DFT results

[r²SCAN] PdRh₂Ca₆ [Immm, no. 71]: magnetisation = 0.014 T, spin polarisation at Fermi level = 12 %
[r²SCAN] triclinic NbBiO₄: electron density of states mass = 1.7 m_e, effective density of conduction states at 300 K = 5.7e+19 per cm³, distance to the next conduction band = 0.03 eV, hole mass = 1.7 m_e, hole density of states mass = 3.1 m_e, effective density of valence states at 300 K = 1.4e+20 per cm³
[r²SCAN] Fe₃Ta₃N [Fd3̄m, no. 227]: shear modulus = 129 GPa, Young's modulus = 328 GPa, Poisson ratio = 0.27, density = 13 g/cm³, hydrostatic bulk modulus = 243 GPa, universal anisotropy index = 0.06
[r²SCAN] BiMg₁₆La₂ [R3m, no. 160]: volume = 25.0 Å³/atom